Computed values

formula	space group	functional	remark	result
Cd4Zn3S6Se	R3m	Stillinger-Weber (force field)	-	Hill-averaged shear modulus GH 37.88 GPa; Young's modulus (Voigt–Reuss–Hill average) 97.06 GPa; elastic stiffness c11 130.0 GPa; elastic stiffness c12 47.67 GPa; elastic stiffness c13 44.68 GPa; elastic stiffness c33 131.5 GPa
SrCa2NAs	P4/mmm	PET-MAD-S 1.6+D3(BJ) (machine-learned potential)	-	Hill-averaged shear modulus GH 49.28 GPa; Young's modulus (Voigt–Reuss–Hill average) 116.9 GPa; elastic stiffness c11 147.1 GPa; elastic stiffness c12 27.62 GPa; elastic stiffness c13 18.44 GPa; elastic stiffness c33 136.8 GPa
LaNiP	I41md	MACE-MPA-0 (machine-learned potential)	-	Hill-averaged shear modulus GH 52.29 GPa; Young's modulus (Voigt–Reuss–Hill average) 134.3 GPa; elastic stiffness c11 168.2 GPa; elastic stiffness c12 64.39 GPa; elastic stiffness c13 73.23 GPa; elastic stiffness c33 176.2 GPa
PbGe7	I-42m	PET-OMAD-S (machine-learned potential)	-	Hill-averaged shear modulus GH 29.64 GPa; Young's modulus (Voigt–Reuss–Hill average) 75.42 GPa; elastic stiffness c11 83.57 GPa; elastic stiffness c12 40.92 GPa; elastic stiffness c13 41.30 GPa; elastic stiffness c33 82.38 GPa
SrZrPt2	P4/mmm	PET-OMat-S (machine-learned potential)	-	Hill-averaged shear modulus GH 33.07 GPa; Young's modulus (Voigt–Reuss–Hill average) 87.77 GPa; elastic stiffness c11 136.0 GPa; elastic stiffness c12 80.25 GPa; elastic stiffness c13 48.11 GPa; elastic stiffness c33 139.6 GPa
TiSiC2	P63mc	MACE-MPA-0 (machine-learned potential)	-	Hill-averaged shear modulus GH 56.33 GPa; Young's modulus (Voigt–Reuss–Hill average) 148.3 GPa; elastic stiffness c11 293.3 GPa; elastic stiffness c12 135.2 GPa; elastic stiffness c13 114.4 GPa; elastic stiffness c33 111.1 GPa
MgNbZn2	Fm-3m	MACE-MPA-0 (machine-learned potential)	-	Hill-averaged shear modulus GH 43.88 GPa; Young's modulus (Voigt–Reuss–Hill average) 110.0 GPa; elastic stiffness c11 100.2 GPa; elastic stiffness c12 61.62 GPa; elastic stiffness c44 75.32 GPa; isotropic Poisson ratio (VRH) 0.254
YCuNiP2	I-4m2	PET-OMat-S (machine-learned potential)	doubtful: the cell is unstable against strain in DFT	Hill-averaged shear modulus GH 49.40 GPa; Young's modulus (Voigt–Reuss–Hill average) 130.5 GPa; elastic stiffness c11 223.2 GPa; elastic stiffness c12 55.89 GPa; elastic stiffness c13 95.13 GPa; elastic stiffness c33 157.9 GPa
MgMo2Pt3	P4/mmm	SevenNet-l3i5 (machine-learned potential)	-	Hill-averaged shear modulus GH 67.00 GPa; Young's modulus (Voigt–Reuss–Hill average) 180.4 GPa; elastic stiffness c11 312.5 GPa; elastic stiffness c12 113.7 GPa; elastic stiffness c13 151.4 GPa; elastic stiffness c33 298.6 GPa
TiTaNb2	F-43m	PET-OMat-S (machine-learned potential)	-	Hill-averaged shear modulus GH 18.61 GPa; Young's modulus (Voigt–Reuss–Hill average) 53.57 GPa; elastic stiffness c11 181.0 GPa; elastic stiffness c12 130.6 GPa; elastic stiffness c44 15.16 GPa; isotropic Poisson ratio (VRH) 0.439
cooperite (platinous sulfide)	-	DFT (PBEsol)	-	Hill-averaged shear modulus GH 33.78 GPa; Young's modulus (Voigt–Reuss–Hill average) 94.24 GPa; elastic stiffness c11 211.2 GPa; elastic stiffness c12 66.22 GPa; elastic stiffness c13 139.8 GPa
PbRuTeO6	P312	SevenNet-0 (machine-learned potential)	-	Hill-averaged shear modulus GH 28.20 GPa; Young's modulus (Voigt–Reuss–Hill average) 75.22 GPa; elastic stiffness c11 146.8 GPa; elastic stiffness c12 80.61 GPa; elastic stiffness c13 50.99 GPa; elastic stiffness c33 76.51 GPa
Li3CuCl4	I-42m	r2SCAN meta-GGA	-	Hill-averaged shear modulus GH 9.56 GPa; Young's modulus (Voigt–Reuss–Hill average) 26.00 GPa; elastic stiffness c11 37.84 GPa; elastic stiffness c12 27.36 GPa; elastic stiffness c13 27.47 GPa
CaAg3Ga2	P6/mmm	PET-OMat-S (machine-learned potential)	-	Hill-averaged shear modulus GH 26.71 GPa; Young's modulus (Voigt–Reuss–Hill average) 70.69 GPa; elastic stiffness c11 102.2 GPa; elastic stiffness c12 54.07 GPa; elastic stiffness c13 40.82 GPa; elastic stiffness c33 125.2 GPa
LaLu3S4TeSe	P1	DFT (PBEsol)	-	Hill-averaged shear modulus GH 23.22 GPa; Young's modulus (Voigt–Reuss–Hill average) 59.97 GPa; highest Γ-point phonon frequency of the simulation cell 328.9 cm⁻¹; enthalpy of mixing ΔH_mix from the C2/m end members Lu4S4TeSe and La4S4TeSe 20.29 meV atom⁻¹; isotropic Poisson ratio (VRH) 0.291; longitudinal acoustic velocity (polycrystalline average) 3.636 km/s
CaCd2ZnS4	R3m	PET-MAD-S 1.6 (machine-learned potential)	doubtful: the cell is unstable against strain in DFT	Hill-averaged shear modulus GH 6.51 GPa; Young's modulus (Voigt–Reuss–Hill average) 18.82 GPa; elastic stiffness c11 78.09 GPa; elastic stiffness c12 45.55 GPa; elastic stiffness c13 40.04 GPa; elastic stiffness c33 100.4 GPa
Mg2HfIn	P4/mmm	PET-OMat-S (machine-learned potential)	-	Hill-averaged shear modulus GH 44.26 GPa; Young's modulus (Voigt–Reuss–Hill average) 108.3 GPa; elastic stiffness c11 111.1 GPa; elastic stiffness c12 60.19 GPa; elastic stiffness c13 37.58 GPa; elastic stiffness c33 100.5 GPa
Mg2SrO3	P-3m1	PET-OMAD-S (machine-learned potential)	-	Hill-averaged shear modulus GH 80.98 GPa; Young's modulus (Voigt–Reuss–Hill average) 199.9 GPa; elastic stiffness c11 224.1 GPa; elastic stiffness c12 88.70 GPa; elastic stiffness c13 51.18 GPa; elastic stiffness c33 298.9 GPa
Ti3Se	Cmcm	MACE-MPA-0 (machine-learned potential)	-	Hill-averaged shear modulus GH 51.88 GPa; Young's modulus (Voigt–Reuss–Hill average) 138.4 GPa; isotropic Poisson ratio (VRH) 0.334; longitudinal acoustic velocity (polycrystalline average) 6.083 km/s; aggregate shear-wave velocity VS 3.036 km/s; Debye temperature from elastic constants 399.0 K
HfRuI6	P-31m	PET-MAD-S 1.6+D3(BJ) (machine-learned potential)	-	Hill-averaged shear modulus GH 12.41 GPa; Young's modulus (Voigt–Reuss–Hill average) 29.67 GPa; elastic stiffness c11 27.48 GPa; elastic stiffness c12 5.86 GPa; elastic stiffness c13 5.94 GPa; elastic stiffness c33 66.34 GPa
LuYPd4Al2	P-6m2	PET-OMat-S (machine-learned potential)	-	Hill-averaged shear modulus GH 39.85 GPa; Young's modulus (Voigt–Reuss–Hill average) 106.1 GPa; elastic stiffness c11 168.6 GPa; elastic stiffness c12 95.24 GPa; elastic stiffness c13 65.93 GPa; elastic stiffness c33 158.4 GPa
In5ScN6	P31m	GFN1-xTB (tight binding)	-	Hill-averaged shear modulus GH 27.15 GPa; Young's modulus (Voigt–Reuss–Hill average) 73.19 GPa; elastic stiffness c11 133.1 GPa; elastic stiffness c12 69.56 GPa; elastic stiffness c13 48.33 GPa; elastic stiffness c33 125.3 GPa
ordered TlInBr0.5Cl2.5	P1	PET-OMAD-S (machine-learned potential)	-	Hill-averaged shear modulus GH 3.52 GPa; Young's modulus (Voigt–Reuss–Hill average) 9.91 GPa; highest Γ-point phonon frequency of the simulation cell 242.7 cm⁻¹; enthalpy of mixing ΔH_mix from the R3 end members TlInCl3 and TlInBr3 -0.702 meV atom⁻¹; isotropic Poisson ratio (VRH) 0.406; longitudinal acoustic velocity (polycrystalline average) 2.175 km/s
ordered Cd0.5Hg0.25Zn0.25S	Amm2	Stillinger-Weber (force field)	-	Hill-averaged shear modulus GH 32.84 GPa; Young's modulus (Voigt–Reuss–Hill average) 84.50 GPa; isotropic Poisson ratio (VRH) 0.286; longitudinal acoustic velocity (polycrystalline average) 4.490 km/s; aggregate shear-wave velocity VS 2.456 km/s; Debye temperature from elastic constants 284.3 K
ZrPdSi	Pnma	DFT (PBEsol)	-	Hill-averaged shear modulus GH 99.69 GPa; Young's modulus (Voigt–Reuss–Hill average) 251.7 GPa; isotropic Poisson ratio (VRH) 0.263; longitudinal acoustic velocity (polycrystalline average) 6.313 km/s; aggregate shear-wave velocity VS 3.582 km/s; Debye temperature from elastic constants 469.8 K
Ge2SnS4	C2/m	DFT (PBEsol)	-	Hill-averaged shear modulus GH 14.57 GPa; Young's modulus (Voigt–Reuss–Hill average) 38.81 GPa; highest Γ-point phonon frequency of the simulation cell 286.9 cm⁻¹; isotropic Poisson ratio (VRH) 0.332; longitudinal acoustic velocity (polycrystalline average) 3.680 km/s; aggregate shear-wave velocity VS 1.846 km/s
LiMgN3O6	R3m	DFT (PBEsol)	-	Hill-averaged shear modulus GH 13.31 GPa; Young's modulus (Voigt–Reuss–Hill average) 35.70 GPa; isotropic Poisson ratio (VRH) 0.341; longitudinal acoustic velocity (polycrystalline average) 4.934 km/s; aggregate shear-wave velocity VS 2.421 km/s
ScPd5As	P4/mmm	SevenNet-l3i5 (machine-learned potential)	-	Hill-averaged shear modulus GH 47.94 GPa; Young's modulus (Voigt–Reuss–Hill average) 129.2 GPa; elastic stiffness c11 188.6 GPa; elastic stiffness c12 108.8 GPa; elastic stiffness c13 122.4 GPa; elastic stiffness c33 194.0 GPa
Cu2AsTe	P-6m2	MACE-MPA-0 (machine-learned potential)	-	Hill-averaged shear modulus GH 17.70 GPa; Young's modulus (Voigt–Reuss–Hill average) 49.60 GPa; elastic stiffness c11 118.9 GPa; elastic stiffness c12 78.04 GPa; elastic stiffness c13 68.39 GPa; elastic stiffness c33 94.02 GPa
ordered Ba0.5Sr0.5Ni2	Immm	PET-OMat-S (machine-learned potential)	-	Hill-averaged shear modulus GH 30.37 GPa; Young's modulus (Voigt–Reuss–Hill average) 77.40 GPa; isotropic Poisson ratio (VRH) 0.274; longitudinal acoustic velocity (polycrystalline average) 4.032 km/s; aggregate shear-wave velocity VS 2.249 km/s; Debye temperature from elastic constants 269.4 K
Sr2Y2O5	C2/m	MACE-MPA-0 (machine-learned potential)	-	Hill-averaged shear modulus GH 47.90 GPa; Young's modulus (Voigt–Reuss–Hill average) 124.8 GPa; isotropic Poisson ratio (VRH) 0.302; longitudinal acoustic velocity (polycrystalline average) 5.906 km/s; aggregate shear-wave velocity VS 3.144 km/s; Debye temperature from elastic constants 410.9 K
ordered Sc2In0.5Al0.25Ga0.25	Imm2	PET-MAD-S 1.6 (machine-learned potential)	-	Hill-averaged shear modulus GH 39.80 GPa; Young's modulus (Voigt–Reuss–Hill average) 99.69 GPa; highest Γ-point phonon frequency of the simulation cell 278.5 cm⁻¹; enthalpy of mixing ΔH_mix from the P-6m2 end members Sc4InAl and Sc4InGa -1.808 meV atom⁻¹; isotropic Poisson ratio (VRH) 0.252; longitudinal acoustic velocity (polycrystalline average) 5.276 km/s